{"compound": "Ni6AuIn4Bi", "space_group": "P-6m2, no. 187", "system": "Cd atom occupying an In lattice site (Cd_In) (site 2 of 3), 1 in every 12 substituted", "method": "DFT (r2SCAN)", "D(E) averaged from about 0.4 eV below to about 0.4 eV above EF [states/eV per atom]": 0.546}
{"compound": "La9Co2Sn3", "space_group": "P-3m1", "system": "neutral Sn vacancy (site 1 of 2), 28-atom cell", "method": "hybrid DFT (HSE06)", "D(E) averaged from about 0.4 eV below to about 0.4 eV above EF [states/eV per atom]": 0.825}
{"compound": "Zr4AlC2Sb", "space_group": "P-6m2", "system": "neutral Al-on-Zr antisite (site 2 of 2), 32-atom cell", "method": "DFT (r2SCAN)", "D(E) averaged from about 0.4 eV below to about 0.4 eV above EF [states/eV per atom]": 0.403}
{"compound": "La2NiAu3Ge4", "space_group": "P-4m2, no. 115", "method": "hybrid DFT (HSE06)", "D(E) averaged from about 0.4 eV below to about 0.4 eV above EF [states/eV per atom]": 0.358}
{"compound": "Ti2Co3Ni", "space_group": "R-3m, no. 166", "system": "Mo atom occupying a Ti lattice site (Mo_Ti), 1 in every 8 substituted", "method": "DFT-PBEsol", "remark": "doubtful: the cells may be in different spin or electronic states, so their differences needn't come from the stated change", "D(E) averaged from about 0.4 eV below to about 0.4 eV above EF [states/eV per atom]": 1.403}
{"compound": "Ba3FeTa2O9", "space_group": "P-3m1", "method": "DFT (r2SCAN)", "remark": "doubtful: the run may have ended in a false, metastable or unconverged electronic or spin state", "D(E) averaged from about 0.4 eV below to about 0.4 eV above EF [states/eV per atom]": 0.172, "spin polarization near the Fermi level [%]": -99.94}
{"compound": "La2CuIn7", "space_group": "P4mm", "method": "HSE12s", "D(E) averaged from about 0.4 eV below to about 0.4 eV above EF [states/eV per atom]": 0.318}
{"compound": "Mg2Pt3Ga2", "space_group": "R-3m, no. 166", "method": "mBEEF", "D(E) averaged from about 0.4 eV below to about 0.4 eV above EF [states/eV per atom]": 0.235}
{"compound": "ScTa6Nb2", "space_group": "Immm, no. 71", "method": "r2SCAN+D3(BJ)+SOC", "D(E) averaged from about 0.4 eV below to about 0.4 eV above EF [states/eV per atom]": 1.313}
{"compound": "SrIr5Zn7", "space_group": "C2, no. 5", "system": "neutral Ir-on-Zn antisite defect (Ir_Zn) (next to 4 Ir and 6 Zn), 26-atom simulation cell", "method": "hybrid DFT (HSE06)", "D(E) averaged from about 0.4 eV below to about 0.4 eV above EF [states/eV per atom]": 0.512}
{"compound": "ZrAu5Ag2", "space_group": "I4/mmm, no. 139", "method": "vdW-DF-cx", "D(E) averaged from about 0.4 eV below to about 0.4 eV above EF [states/eV per atom]": 0.393}
{"compound": "YCu6O8", "space_group": "Fm-3m, no. 225", "method": "DFT (LDA)", "D(E) averaged from about 0.4 eV below to about 0.4 eV above EF [states/eV per atom]": 0.441}